Calculated properties

| Compound | Space group | Case | Functional | Remark | Result |
|---|---|---|---|---|---|
| aluminum–silicon co-doped tetragonal ZrO2 (P42/nmc), on 6.25% and 3.12% of cation sites respectively, with 1.56% of O sites vacant as compensation | - | zero pressure, one Zr29Al2SiO63 SQS | HSE06 | not checked against measurements; the tetragonal cell is distorted, and is tetragonal only on average | shortest edge of the pseudocubic cell 5.060 Å; middle edge of the pseudocubic cell 5.064 Å; longest edge of the pseudocubic cell 5.187 Å |
| zincblende BP | F-43m | arsenic interstitial, defect charge -1, concentration 1e20 cm⁻³, carrier-phonon scattering not included | PBEsol (partly with r²SCAN force constants) + T-matrix and Boltzmann transport | the same calculation in r2SCAN missed its lab check on dopants that give free carriers; from a small supercell, whose images affect the defect strongly | lattice thermal conductivity at 200 K 198 W/(m K); lattice thermal conductivity at 400 K 99.5 W/(m K); lattice thermal conductivity at 600 K 72.4 W/(m K) |
| Σ7 (0001) twist grain boundary in hcp Re | - | - | r²SCAN + Landauer transport | this method missed its lab check; may not be converged | specific resistance 0.581 fΩ m²; mean electron reflection probability 46.8 %; Landauer conductance per area 0.8049 ×10¹⁵ S/m² |
| free-standing HfO2 slab (parent phase: monoclinic P21/c, orientation: (100), cation layers: 6) | - | no adsorbates | HSE06 on r²SCAN+rVV10 geometries | not checked against measurements | surface energy (mean of both faces) 1.8 J/m2; energy relative to the bulk monoclinic (P21/c) phase 515.5 meV per cation; magnitude of the difference between its faces' vacuum levels 0.00 eV |
| adsorbed CH3CHCH2 on Mo(111) | - | - | rev-vdW-DF2 | this method missed its lab check | adsorption energy (negative if bound) -1.52 eV; formation energy (against CH4(g) and H2(g)) 1.31 eV |
| single Cu adatom on one layer of pseudomorphic Pd on W(110) | - | - | r²SCAN+rVV10 | the added element's arrangement is assumed | distance to the nearest Pd atom (at the easiest hop's saddle) 2.44 Å; height above the clean surface's outermost atom (at the easiest hop's saddle) 1.98 Å; Bader charge (at the easiest hop's saddle) 0.04 e; magnitude of its Hirshfeld spin moment (at the easiest hop's saddle) 0.00 μB |
| TiAl3 | I4/mmm | H at a vacancy trap on the Ti sublattice, 1 Ti and 3 Al around the hydrogen atom | r2SCAN | - | vibrational energy ħω of H in the fixed host (lowest of three modes) 76 meV; vibrational energy ħω of H in the fixed host (middle of three modes) 99 meV; vibrational energy ħω of H in the fixed host (highest of three modes) 155 meV |
| dried a-SiO2 with strained, exposed Si atoms and 1.4 free OH groups per nm² | - | O atom (in C4H10O3P; bonded to P; accepting an H bond from O) of reacted BuPO3H2 (split into C4H10O3P (on Si) and H (on O)), θ = 0.69 nm⁻² | HSE06 ΔSCF on r²SCAN+rVV10 geometries | its lab check passed, but had no case like this; one small patch, and a learned potential made the glass; the surface is metastable, as it has a lower form; other products may be lower | core-level O 1s binding energy (from the vacuum level of the adsorbate-free surface, calibrated to one measured line) 537.10 eV; core-level O 1s binding-energy shift (relative to the substrate's own line) -1.06 eV |
| amorphous In-Ga-Zn oxide (In:Ga:Zn = 5:1:6) | - | Zn atom (bonded to 3 O; to 4 O without the defect; 3.18 Å from the defect) at an O vacancy holding two H (charge +2; as one H on metal and a hydroxyl; the missing O was bonded to 1 In, 1 Ga and 1 Zn; nearest metals Zn at 1.7 Å, Ga at 2.0 Å, In at 2.8 Å, Zn at 3.3 Å and Zn at 3.3 Å) | LAK on r²SCAN geometries | such values missed their lab check; a learned potential made the glass | quadrupole coupling C_Q of ⁶⁷Zn 51.0 MHz |
| ZnO (P63mc) at a doping level of 2.6×10²¹ cm⁻³ (6.25% substitution of Zn by Nb) | - | periodically doped with neutral impurities, r2SCAN cell parameters from before doping, excluding SOC | HSE06 on r²SCAN geometries | this method missed its lab check | optical effective mass of the electrons 0.548 m_e; unscreened plasma energy 2.58 eV |
| solid Ru(C5H4Me)(CO)2Cl | - | molecular crystal in the P21/c structure, primitive cell of 4 formula units | PBE0-D4//rev-vdW-DF2 | the same calculation in rev-vdW-DF2 missed its lab check on differences between like compounds; melting and decomposition are ignored; this method overstates metal-organics' vapor pressures, on average over tenfold | log10 of the vapor pressure in Pa (25 °C) -0.7; log10 of the vapor pressure in Pa (50 °C) 0.5; log10 of the vapor pressure in Pa (100 °C) 2.5; log10 of the vapor pressure in Pa (150 °C) 4.0; sublimation temperature at a vapor pressure of 1 Torr 362 K |
| H-terminated Si(111) (one H per surface Si atom) | - | band of the antisymmetric Hf-Cl stretch of Cl bonded to Hf (2 modes per cell) at the reacting site after the step Si-H* + HfCl4 → Si-HfCl3* + HCl, 1.2 nm² supercell | rev-vdW-DF2 | the product may have lower forms | mean length of the stretching bonds 2.307 Å |
| layered hexagonal (held flat) ZnO with Mg on 16.7% of the cation sites | - | clamped to the wurtzite phase's (0001) plane at -1% biaxial strain, one quasi-random Zn40Mg8O48 cell | r²SCAN+rVV10 | - | effective coordination number of Zn 3.2; mean bond length of Zn 1.885 Å; effective coordination number of Mg 4.0; mean bond length of Mg 1.929 Å; effective coordination number of O 3.3; mean bond length of O 1.891 Å |
| Cu | Fm-3m | La on Cu's site at the extrinsic stacking fault on (111) | r2SCAN | this method missed its lab check | change in the fault energy per 1% of sites (estimated for a dilute random solution) -9.5 mJ/m² |
| CCCC on Si-terminated MnP-type RhSi(011), axes b < a < c | - | - | RPBE//rev-vdW-DF2 | the same calculation in rev-vdW-DF2 missed its lab check | formation energy (against CH4(g) and H2(g)) 9.12 eV |
| Hf | P63/mmc | slip by 1/3[-12-10] on the (10-10) plane, 2% in-plane biaxial tension (strain) | LDA on r²SCAN geometries | not checked against measurements | unstable stacking fault energy (also relaxed sideways) 413 mJ/m² |
| diffusion of the Al vacancy along the coincidence interface of RuAl(110) with Ti-terminated TiN(111) | - | 13:21 coincidence cell, rotation angle 11.3°, TiN strained by 1.7% and -1.2% | r2SCAN | this method missed its lab check; an idealized interface | migration barrier (along [001]) 2.69 eV; migration barrier (along [1-10]) 2.69 eV |
| N2H4 adsorbed on the (0001) face of ruthenium already covered with 1.3 cyclopentadienyl ligands per square nanometer | - | 1.59 nm² surface supercell | rev-vdW-DF2 | - | shortest bond from adsorbate N to surface Ru 2.19 Å; N-H bond length within the adsorbate 1.03 Å; N-N bond length within the adsorbate 1.48 Å |
| In-Ga-O in the amorphous phase (In:Ga at. ratio 1:5) | - | O atom (bonded to 1 In and 2 Ga at 1.84 to 2.07 Å) (the lower in coupling of 2 such), non-defective cell, melt-quench realization 1 | r²SCAN with semicore states | such values missed their lab check; a learned potential made the glass | quadrupole coupling C_Q of ¹⁷O 4.79 MHz |
| N on O's site in amorphous In-Ga-Zn oxide (In:Ga:Zn = 2:1:1) | - | charge +1, as N bonded to an O, with O bonded to In at 2.22 Å, In at 2.28 Å, In at 2.42 Å, and N bonded to In at 2.13 Å, In at 2.13 Å, In at 2.15 Å | r2SCAN | a learned potential made the glass | O-N bond length 1.491 Å; highest harmonic wavenumber of the defect's atoms, with the host held 838 cm-1; Bader charge of that O -0.88 e; Bader charge of that N -0.84 e |
| cubic Y2O3 | - | chlorine substitutional on oxygen, charge +1, atom: Y with 5 O at 2.16 to 2.29 Å and 1 Cl at 2.76 Å, 2.8 Å from the defect | HSE06 ΔSCF on r²SCAN geometries | such values missed their lab check, which had only other elements | core-level Y 3d binding-energy shift (relative to the same site in the perfect crystal) 0.58 eV; core-level Y 3d binding-energy shift (relative to the mean over Y's sites in the perfect crystal) 0.56 eV |
| [TaO(OH)4(H2O)]⁻(aq) | - | octahedral, S = 0 | B3LYP-D4/C-PCM with 12 explicit outer waters | - | mean bond length from Ta to oxo 1.796 Å; mean bond length from Ta to hydroxide 2.024 Å; mean bond length from Ta to water 2.396 Å; mean number of hydrogen bonds donated to the outer waters 5; mean number of hydrogen bonds accepted from the outer waters 7 |
| Nb | Im-3m | nitrogen interstitial, P_NH3 = P_H2 = 1 bar, solid solution only, compounds not considered | PBEsol on rescaled r²SCAN geometries | the same calculation in r2SCAN missed its lab check on heats of solution; beyond the dilute limit, so only a formal value | log10 of the solubility in N atoms per host atom (100 °C) 26.7; log10 of the solubility in N atoms per host atom (400 °C) 15.6; log10 of the solubility in N atoms per host atom (800 °C) 10.6 |
| O at an interstitial site in amorphous In-Ga-Zn oxide (In:Ga:Zn = 10:1:1 at. ratio) | - | at a site where it rests at charge 0 as a peroxide ion, with O bonded to In at 2.24 Å, Ga at 2.26 Å, In at 2.27 Å, and O bonded to In at 2.14 Å, In at 2.29 Å, Fermi level at the conduction band minimum, against ½O2 | r2SCAN | a learned potential made the glass; not checked against measurements, and a related check on crystals missed; a single hole may be bound too weakly; one site in one model | formation energy (charge -1) 0.59 eV |